Simulation summary

hydroxylated rutile SnO2(110), with 4.7 terminal OH and 4.7 bridging OH per nm², after adsorbing 3.1 HF per nm², 1.29 nm² cell by r2SCAN+rVV10 (remark: from a provisional projection; sensitive to the slab's thickness) → mean ICOHP per F-Sn bond, added F with 1 Sn neighbors -5.10 eV, mean F-Sn bond order (ICOBI) for added F bonded to 1 Sn 0.47